Simulation summary

aqueous conversion of [Zn(NH3)2(H2O)4]²⁺ (octahedral, singlet) to [Zn(NH3)2(H2O)2]²⁺ (tetrahedral, singlet), H₂O(l) used to balance the equation by ωB97M-V/SMD//B3LYP-D4 with no outer waters (remark: not checked against measurements) => standard free energy change ΔG° at 25 °C -2.7 kJ/mol
aqueous conversion of [Mn(NH3)5(H2O)]²⁺ (octahedral, sextet) to [Mn(NH3)5]²⁺ (trigonal bipyramidal, sextet), H₂O(l) used to balance the equation by PBE0-D3(BJ)/SMD//B3LYP-D4 with no outer waters (remark: not checked against measurements) => standard free energy change ΔG° at 25 °C 4.4 kJ/mol
aqueous conversion of [MoO2(HPO4)(OH)(H2O)2]⁻ (distorted octahedral, singlet, ligand bound by 1 phosphoryl O, protonated at phosphoryl O) to [MoO2(HPO4)(OH)]⁻ (trigonal bipyramidal, singlet, ligand bound by 2 phosphoryl O, protonated at phosphoryl O), balanced by liquid water; ligand, in any protonation state: phosphate by PBE0-D3(BJ)/SMD//B3LYP-D4 with no outer waters (remark: not checked against measurements) => standard free energy change ΔG° at 25 °C -17.5 kJ/mol
aqueous conversion of [NbO(C2O4)(OH)2(H2O)]⁻ (distorted octahedral, singlet, ligand bound by 2 carboxyl O) to [NbO(C2O4)(OH)2]⁻ (square pyramidal, singlet, ligand bound by 2 carboxyl O), balanced by liquid water; ligand, in any protonation state: oxalate by r2SCAN-D4/SMD//B3LYP-D4 with no outer waters (remark: not checked against measurements) => standard free energy change ΔG° at 25 °C 8.2 kJ/mol
aqueous conversion of [Ga(C3H4N2)(OH)(H2O)4]²⁺ (octahedral, singlet, ligand bound by 1 ring N, protonated at ring N) to [Ga(C3H4N2)(OH)(H2O)3]²⁺ (trigonal bipyramidal, singlet, ligand bound by 1 ring N, protonated at ring N), balanced by liquid water; ligand, in any protonation state: pyrazole by LC-ωPBE-D3(BJ)/SMD//B3LYP-D4 with no outer waters (remark: not checked against measurements) => standard free energy change ΔG° at 25 °C 15.2 kJ/mol
the aqueous conversion of [Zn(C3H4N2)(OH)(H2O)3]⁺ (trigonal bipyramidal, singlet, ligand bound by 1 ring N, protonated at ring N) to [Zn(C3H4N2)(OH)(H2O)2]⁺ (tetrahedral, singlet, ligand bound by 1 ring N, protonated at ring N), balanced by liquid water; ligand, in any protonation state: imidazole by r2SCAN-D4/SMD//B3LYP-D4 with no outer waters (remark: not checked against measurements) => standard free energy change ΔG° at 25 °C -0.2 kJ/mol
aqueous conversion of [Fe(C3H2O4)(H2O)4]⁺ (octahedral, sextet, ligand bound by 2 carboxyl O) to [Fe(C3H3O4)(OH)(H2O)4]⁺ (octahedral, sextet, ligand bound by 1 carboxyl O, protonated at carboxyl O), balanced by liquid water; ligand, in any protonation state: malonate by ωB97M-V/SMD//B3LYP-D4 with 12 explicit outer waters and a learned potential's vibrations (remark: not checked against measurements; unsure by about 10 kJ/mol) => standard free energy change ΔG° at 25 °C 31.0 kJ/mol
aqueous conversion of [Zr(NO3)(OH)(H2O)5]²⁺ (dodecahedral, singlet, ligand bound by 2 O) to [Zr(NO3)(OH)(H2O)4]²⁺ (pentagonal bipyramidal, singlet, ligand bound by 2 O), balanced by liquid water; ligand, in any protonation state: nitrate by ωB97M-V/SMD//B3LYP-D4 with no outer waters (remark: not checked against measurements) => standard free energy change ΔG° at 25 °C 1.4 kJ/mol